Computed values

## PdNiSn4 (P21/c), (010) surface, 10.4 Å film
BEEF-vdW results
work function: 4.4 eV

## orthorhombic CsSrCO$_{3}$F (Amm2)
TASK results
calculated widest gap near the Fermi level: 6.915 eV
calculated gap between filled and empty levels: 6.915 eV